RPBE//r2SCAN+rVV10 predicts that the etch step (*Si)2(*SiH)Si(NH2) + H2O(g) + H2O(g) → (*Si)(*SiH)Si(NH2)(OH) + *SiH + H2O(g) (H2O breaking the Si-Si back bond, with a second H2O as the proton's relay) on Si(100)-(2×1), with one NH2 and one H on each dimer, and every NH2 on the same side of the row (1.18 nm² cell) (remark: not checked against measurements) has a co-adsorption energy of both molecules before reaction (negative if bound) of -0.30 eV, a reaction energy (from the separated reactants to the separated products) of 0.29 eV, a reaction energy (from the separated reactants to the separated products, at the best site found) of 0.15 eV, a reaction energy (from the separated reactants to the adsorbed products, before desorption) of 0.21 eV and a desorption energy of the gaseous product of 0.08 eV.
r2SCAN+rVV10 predicts that the reaction O-AlEt2* + H2O + H2O → O-AlEt(OH)* + C2H6 + H2O (co-reactant's ligand exchange; following O-H* + AlEt3 → O-AlEt2* + C2H6; the grafted Al is bonded to one O and one OH of the surface) on silanol-terminated SiO2(101) in the α-cristobalite structure, α_OH = 4.9 OH/nm² (single silanols only) (1.63 nm² surface cell) (remark: not checked against measurements) has a co-adsorption energy of both molecules before reaction (negative if bound) of -1.57 eV, a reaction energy (from the separated reactants to the separated products) of -1.96 eV, a reaction energy (from the separated reactants to the adsorbed products, before desorption) of -3.22 eV and a desorption energy of both gaseous products of 1.26 eV.